First-principles data

1. orthorhombic Mg5RhPt6 [Immm, #71]: r²SCAN density of states at the Fermi level 0.37 per eV per atom
2. cubic La4RhAg [F-43m, #216]: r²SCAN density of states at the Fermi level 1.03 per eV per atom
3. orthorhombic MgZr5Rh6 [Immm, #71]: r²SCAN density of states at the Fermi level 0.69 per eV per atom
4. tetragonal Th2RuIr3Si4 [P-4m2, #115]: r²SCAN density of states at the Fermi level 0.42 per eV per atom
5. Mn3FeRh2As3 [Amm2]: r²SCAN density of states at the Fermi level 0.45 per eV per atom
6. Ag6Ga5 [C2/m]: r²SCAN density of states at the Fermi level 0.29 per eV per atom
7. trigonal NiCrCl6 [P-31m, #162]: r2SCAN+U+rVV10 density of states at the Fermi level 0.55 per eV per atom
8. cubic RhPdCuAl [F-43m, #216]: r²SCAN density of states at the Fermi level 0.20 per eV per atom
9. monoclinic CoInSn3 [C2/m, #12]: r²SCAN density of states at the Fermi level 0.41 per eV per atom
10. orthorhombic DyOsB4 [Pbam, #55]: r²SCAN density of states at the Fermi level 0.13 per eV per atom
11. tetragonal Nb5PdPt4 [P4/mmm, #123]: r²SCAN density of states at the Fermi level 0.60 per eV per atom
12. rhombohedral Ag4Ge2Te5 [R-3m, #166]: r2SCAN+rVV10 density of states at the Fermi level 0.43 per eV per atom
13. hexagonal ThRhAl [P-62m, #189]: r²SCAN density of states at the Fermi level 0.55 per eV per atom
14. monoclinic Sr2RhAu [P21/m, #11]: r²SCAN density of states at the Fermi level 0.29 per eV per atom
15. cubic ScMg3Pd2 [Fd-3m, #227]: r²SCAN density of states at the Fermi level 0.66 per eV per atom
16. tetragonal EuCu6P2 [P4/mmm, #123]: r²SCAN density of states at the Fermi level 0.36 per eV per atom